Q: What does r2SCAN meta-GGA give for a (110) film of TiVCoAl (about 8 Å thick, with Mg for the outermost Al) (remark: doubtful)?
A: The net magnetic moment μ is 0.38 μB/atom.

Task: estimate the r2SCAN+D3(BJ)-ATM result for Cu<sub>2</sub>IrBr<sub>6</sub> in R-3, rhombohedral.
Answer: net magnetic moment μ 0.11 μB/atom

Task: estimate the rVV10 result for a nanosheet of HfZrVS<sub>6</sub> in R3, rhombohedral (1-layer-thick film).
Answer: net magnetic moment μ 0.11 μB/atom

Q: What does BEEF-vdW give for the (001) facet of K<sub>2</sub>IrO<sub>4</sub> in C2/m, monoclinic (5.8 Å thick film)?
A: The net magnetic moment μ is 0.14 μB/atom.

Q: What does r2SCAN meta-GGA give for ZrFeNi4 in F-43m?
A: The net magnetic moment μ is 0.69 μB/atom.

Task: estimate the HSE06 hybrid DFT result for W<sub>3</sub>FeS<sub>4</sub> in P-1, triclinic.
Answer: net magnetic moment μ 0.50 μB/atom

Q: What does r2SCAN meta-GGA give for the (101) facet of Mn<sub>3</sub>B<sub>2</sub> in P4/mbm, tetragonal (6.4 Å thick film)?
A: The net magnetic moment μ is 1.25 μB/atom.

Task: estimate the vdW-DF2 result for CoAgCu in C2/m, monoclinic.
Answer: net magnetic moment μ 0.50 μB/atom